Within vdW-DF2, BaSiTeO6 (P-6c2) is found to have a K0 of 98 GPa.
Cd₄ZnS₂Te₃ (R3m, #160) was studied in PET-MAD-S 1.6 (machine-learned potential), where its K0 equals 46 GPa.
Within SevenNet-l3i5 (machine-learned potential), SrHfF6 (Fm-3m) is found to have a K0 of 49 GPa.
AlIn₆GaN₈ (P3m1, #156) was studied in DFT (PBEsol), where its K0 equals 146 GPa.
WCo₃Al₂ (P4/mmm, #123) was studied in DFT (PBEsol), where its K0 equals 230 GPa.
Within DFT (PBEsol), Ba₂Ag₂Bi₂SeS₅ (Pm, #6) is found to have a K0 of 45 GPa.
CuHf₂As₃ (P4̄m2, #115) was studied in PET-OMat-S (machine-learned potential), where its K0 equals 108 GPa.
Within MACE-MPA-0 (machine-learned potential), Na₂ScSbSe₄ (P2/m, #10) is found to have a K0 of 38 GPa.